Simulation summary

| Formula | Space group | System | Theory | Remark | Result |
|---|---|---|---|---|---|
| Ge(111), with one H on each top Ge atom | - | etch step (*Ge)2GeCl2 + HCl(g) → (*Ge)GeCl3 + *GeH (HCl breaking the Ge-Ge back bond; once the site has reacted with 1 HCl), 1.25 nm² cell | transition-state theory on RPBE//r2SCAN+rVV10 | r2SCAN+rVV10 missed its lab check on barriers | log10(r/s⁻¹) for barrier crossing per vacant site from the gas at 1 Torr and 25 °C -27.8; log10(r/s⁻¹) for barrier crossing per vacant site from the gas at 1 Torr and 250 °C -14.4; log10(r/s⁻¹) for barrier crossing per vacant site from the gas at 1 Torr and 600 °C -7.2 |
| α-aluminum(III) oxide | - | (Ca_Al + H_i) complex, charge +2, spin 1, about C1 symmetry, nucleus: Al with 6 O at 1.80 to 2.12 Å, 5.85 Å from the atom with the most spin | PBEsol on HSE06 geometries | the sign means little, as η is near 1 | aluminum-27 nuclear quadrupole coupling eQV_zz/h -6.33 MHz |
| α-cristobalite SiO2(101) surface with 2.4 OSi(CH3)3 and 2.4 OH groups per nm² | - | C atom (in a molecule with no bond to the surface; bonded to 2 H, O and C) of intact adsorbed BuOH, coverage = 0.61/nm2 | r2SCAN on r2SCAN+rVV10 geometries | one of several forms of this termination | Bader atomic charge q(C) in the electronic ground state 0.46 e; final-state Bader charge of C, including the core-hole charge -0.58 e; Bader electrons gained by the adsorbate upon core-hole creation (overestimates the charge transfer) 0.09 |
| Si-H oxidation in Si(SiH3)2F-H by H2O2 with F⁻ in water (Si cluster model) | - | +3 explicit H2O, [preassociated etchant] = 1 M, stepwise oxidation | LC-ωPBE-D3(BJ)/SMD//B3LYP-D4 | this method missed its lab check; the change with temperature is unreliable | log10 of the per-bond transition state theory rate in s⁻¹ at 80 °C with 1 M preformed etchant complex -3.1 |
| the reaction Mo((CH3)3CN)2(N(CH3)2)2* → Mo((CH3)3CN)2(CH3NCH2)(N(CH3)2)* + H* on Si-terminated tetragonal MoSi2(112) precovered with 19.4 Mo per nm² | - | 1.65 nm² cell | RPBE//rev-vdW-DF2 | only an estimate, as no saddle converged | transition-state level on the energy profile, with the gas-phase reactant as zero -1.40 eV |
| elementary step NH3* → NH2* + H* on O-covered Rh(111) with 11.9 preadsorbed O atoms per nm² | - | slab area 1.01 × 10⁻¹⁴ cm² per cell | rev-vdW-DF2 | not checked against measurements | reaction energy relative to isolated adsorbed species, without coadsorbate interactions 1.49 eV |
| gaseous IrCp(CO)(NCMe) | - | name: (acetonitrile)(carbonyl)(cyclopentadienyl)iridium | binary-encounter-Bethe (BEB) theory on Hartree-Fock orbitals with an ωB97M-V threshold | not checked against measurements | Maxwellian-averaged ionization rate coefficient at an electron temperature of 2 eV 9.8e-16 m³/s; Maxwellian-averaged ionization rate coefficient at an electron temperature of 3 eV 6.1e-15 m³/s; Maxwellian-averaged ionization rate coefficient at an electron temperature of 5 eV 3.4e-14 m³/s; Maxwellian-averaged ionization rate coefficient at an electron temperature of 10 eV 1.7e-13 m³/s |
| hafnium-doped InAs (F-43m) with a dopant concentration of 5.6×10²⁰ atoms/cm³ (3.12% of the indium replaced) | - | regular array of uncharged dopant atoms, r2SCAN+rVV10-optimized cell of the undoped host, spin-orbit effects omitted | r2SCAN | not checked against measurements | calculated undoped band-gap energy Eg0 0.128 eV |
| B-Nb2O5 | C2/c | P on O's site, on the 4e site with 2 Nb neighbours at a mean 1.93 Å | HSE06 | a charge may not be stable; the host's gap is unsure; not checked against measurements | charge-state transition level (4+/1-) under the CBM 0.66 eV |
| HfO2(001) (monoclinic, fluorinated, bridging F: 7.6 nm⁻²) | - | intact adsorbed CHF3, coverage = 0.95/nm2 | r2SCAN on r2SCAN+rVV10 geometries | one of several forms of this termination; the surface is metastable, as it has a lower form | E_vac(with adsorbate) − E_vac(without adsorbate) -0.10 eV |
| Si(001)–SiO2 interface | - | O atom (bonded to 2 Si at 1.64 Å with an angle of 154°; 3.8 Å from the defect's centre; 0.3 Å into the Si from the interface) at a Si dangling bond (backed by three Si, a model of the Pb1 centre) with added S (charge -1; at the interface) in a stack | r2SCAN ΔSCF on HSE06 geometries | atoms' shifts narrowly missed their lab check; one small model of the interface | defect-induced shift in the O 1s binding energy of the same atom -0.51 eV |
| Si2N2O | Cmc21 | Cu on Si's site, net spin 4 μB at charge +1 and 3 μB at charge 0 | HISS | from an extrapolated curve; such barriers missed their lab check, and real ones can be far lower | classical thermal barrier for hole capture from the 1D configuration-coordinate model, starting charge state 0 0.00 eV |
| cubic Y2O3 | Ia-3 | Ca on Y's site, charge 0, spin 1/2, on the Y site with 6 O at a mean 2.28 Å, about C1 symmetry, nucleus: Ca with 6 O at 2.29 to 2.52 Å, part of the defect, 2.52 Å from the atom with the most spin | PBEsol on HSE06 geometries | a lower, rearranged state exists | ⁴³Ca quadrupolar coupling constant CQ -3.86 MHz; Voronoi atomic spin population ρ -0.001 electrons |
| amorphous Ga-Zn oxide (Ga:Zn = 1:5) | - | O atom (bonded to 4 Zn; 2.92 Å from the defect) at an O vacancy (charge +2; the missing O was bonded to 1 Ga and 2 Zn; nearest metals Zn at 2.2 Å, Zn at 2.3 Å, Ga at 2.7 Å, Ga at 3.1 Å and Zn at 3.3 Å) | HSE06 on r2SCAN geometries | such values missed their lab check; a learned potential made the glass; includes a lasting rearrangement of the glass | ¹⁷O quadrupole coupling constant (C_Q) 4.66 MHz |
| dissociation of adsorbed HCOOH into adsorbed HCOO and H on Ir(100) | - | - | harmonic transition-state theory on r2SCAN+rVV10//rev-vdW-DF2 | the same calculation in rev-vdW-DF2 missed its lab check on barriers | log10 of the rate constant of the forward reaction in s⁻¹ at 200 °C 10.3; log10 of the rate constant of the forward reaction in s⁻¹ at 300 °C 10.7; log10 of the rate constant of the forward reaction in s⁻¹ at 400 °C 11.1; log10 of the reverse rate coefficient in s⁻¹ per surface site at 300 °C, for unit coverages of the reacting species 2.4; log10 of the fraction of gas-phase collisions with the surface that lead to reaction at 300 °C 0.0 |
| amorphous InZnO_x (In/Zn = 1/2) | - | O atom (bonded to 2 In and 1 Zn; to 2 In and 2 Zn without the defect; 1.71 Å from the defect) at interstitial H (charge -1; as a hydroxyl; nearest metals Zn at 2.5 Å, Zn at 2.7 Å, In at 2.8 Å, Zn at 2.8 Å and In at 3.1 Å) | HSE06 on r2SCAN geometries | such values missed their lab check; a learned potential made the glass; it may ionize in a larger cell; metals trap two of the electrons, and in HSE06 such forms are almost never as stable as charge +1; includes a lasting rearrangement of the glass | ¹⁷O quadrupole coupling constant (C_Q) 1.94 MHz |